DFT results

## Al₆N₂P₃As (Cm, monoclinic), point defect Ga_Al (site 6 of 6), 1 of 18 replaced
DFT-PBEsol results
substitution energy: 0.70 eV

## Mg3Cd3S4Te2 (Cm), neutral Te vacancy (next to 3 Cd and 1 Mg), 36-atom cell, from the pure elements
DFT (r2SCAN) results
defect formation energy: 1.91 eV

## Zr₈In₂C₃N₃ (P-3m1, trigonal), point defect Va_N[0] (site 2 of 2), 48-atom supercell, elemental reference states
DFT-PBEsol results
defect formation energy: 4.29 eV

## Mg2TaPt3 (P4/mmm)
hybrid DFT (HSE06) results
calculated band gap: 0.00 eV

## LiMoOsAl (F-43m, cubic)
DFT (r2SCAN) results
density of states within about 0.2 eV of the Fermi level: 0.104 states/eV per atom

## Mo₂VS₃Se₃ (Cm, monoclinic), free-standing 2D crystal, layer count 1
PET-OMAD-S (machine-learned potential) results
remark: doubtful: it includes the strain energy of another functional's geometry
energy of formation: -0.85 eV/atom

## dicobalt silicide (Co₂Si) (P6₃/mmc, hexagonal)
DFT-PBEsol results
density of states within about 0.4 eV of the Fermi level: 1.088 states/eV per atom

## La₂Co₃PtAs₄ (P-4m2, tetragonal), point defect Co_La[0], supercell of 30 atoms
PBEsol+DMFT results
largest lasting moment of a d shell in the paramagnet: 1.181 μB
largest instantaneous moment of a d shell: 1.689 μB

## V₄AuSiC₂ (P-6m2, hexagonal)
rMS-RPBEl results
density of states within about 0.4 eV of the Fermi level: 0.679 states/eV per atom

## Rb₂TcBr₂I₄ (C2/m, monoclinic)
r2SCAN+D3(BJ) results
volume: 35.7 Å³/atom

## AuCu₄Mg₄ (I4/mmm, tetragonal)
SevenNet-l3i5 (machine-learned potential) results
energy of formation: -0.15 eV/atom

## Sc2PdAg (P4/mmm), (110) surface, 11.7 Å film
vdW-DF3-opt2 results
work function: 3.77 eV

## Nb₇C₃N₄ (P-6m2, hexagonal), point defect P_N (site 2 of 2), 8.33% P-doped
hybrid DFT (HSE06) results
density of states within about 0.4 eV of the Fermi level: 0.364 states/eV per atom

## As₂SSe₂ (R-3m, rhombohedral), free-standing 2D crystal, layer count 1
HSEsol results
calculated smallest direct gap: 1.477 eV

## CoPd (R-3m, rhombohedral)
MACE-MPA-0 (machine-learned potential) results
volume: 13.4 Å³/atom

## VMnRuZn (F-43m), Al substituting for Zn, 1 in 8
DFT-PBEsol results
remark: doubtful
substitution energy: -1.23 eV

## AgCuHgSnTe₄ (I-4, tetragonal), point defect Va_Sn[0], 32-atom supercell, elemental reference states
PET-OMat-S+D3(BJ) (machine-learned potential) results
defect formation energy: 1.98 eV

## Fe6Ga2N (P4/mmm), Mn substituting for Fe (12-fold site), 1 in 24
r2SCAN+rVV10 results
density of states within about 0.4 eV of the Fermi level: 0.580 states/eV per atom
spin polarisation near the Fermi level: -48.44 %
net spin moment of the cell: 60.52 μB
largest spin moment on one atom: 3.333 μB

## Fr₄OCl₂ (I4/mmm, tetragonal), point defect N_O, 1 of 5 replaced
DFT (r2SCAN) results
remark: doubtful: the moment doesn't fit the electron count, so bands are partly filled on this k-mesh
net spin moment of the cell: 1.25 μB
largest spin moment on one atom: 1.175 μB

## Cd₅SSe₃Te (R3m, rhombohedral), (11-20) slab, 8.6 Å thick film
PET-MAD-S 1.6 (machine-learned potential) results
surface energy: 0.32 J/m2

## Ti4TaAl2C3 (R3m), S substituting for C (site 3 of 3), 1 in 12
PET-MAD-S 1.6 (machine-learned potential) results
substitution energy: -0.04 eV

## TaRu₂RhAl₂ (P4mm, tetragonal)
DFT (r2SCAN) results
lattice constant a: 3.024 Å
lattice constant c: 18.56 Å

## CaMn₂As₂ (P-3m1, trigonal)
GW (G₀W₀@r2SCAN) results
calculated widest gap near the Fermi level: 0.888 eV
calculated gap between filled and empty levels: 0.888 eV

## InGaAl₃Sb₅ (Imm2, orthorhombic), (010) slab, 6.6 Å thick film
HSEsol results
ionization energy: 5.12 eV

## iron diboride (FeB₂), (10-10)-oriented film, ≈10-Å-thick layer
DFT (LDA) results
work function: 4.99 eV

## MgFeRhPt (F-43m, cubic), point defect Rh_Mg[0], supercell of 32 atoms
DFT-PBEsol results
mean outward shift of the defect site's first shell of neighbours: 0.044 Å
largest shift of a host atom: 0.080 Å

## RhPt₂ (I4/mmm, tetragonal), point defect Va_Pt[0], supercell of 27 atoms
DFT-PBEsol results
density of states within about 0.4 eV of the Fermi level: 1.527 states/eV per atom

## Au₂GeBi₂ (P-1, triclinic), (010) slab, 12.0 Å thick film
hybrid DFT (HSE06) results
calculated band gap: 0.00 eV

## RhPdBi₄ (P4/mmm, tetragonal)
DFT-PBEsol results
density of states within about 0.2 eV of the Fermi level: 0.427 states/eV per atom
shear modulus (Hill average): 27.07 GPa
Young's modulus (Hill average): 74.00 GPa
elastic constant C11: 126.4 GPa
elastic constant C12: 85.51 GPa
elastic constant C13: 66.49 GPa

## V16AlIn (C2/m)
PET-MAD-S 1.6 (machine-learned potential) results
transverse speed of sound in a polycrystal: 2.581 km/s
elastic Debye temperature: 358.9 K

## SnGe₂Se₂Te (Cmc2₁, orthorhombic), (110) slab, 5.7 Å thick film
DFT (r2SCAN) results
ionization energy: 4.60 eV

## brookite titania (Pbca, orthorhombic), (010) slab, 9.2 Å thick film
DFT-PBEsol results
ionization energy: 7.92 eV
observed: TiO2 (phase not stated): ionisation energy = 7.3 eV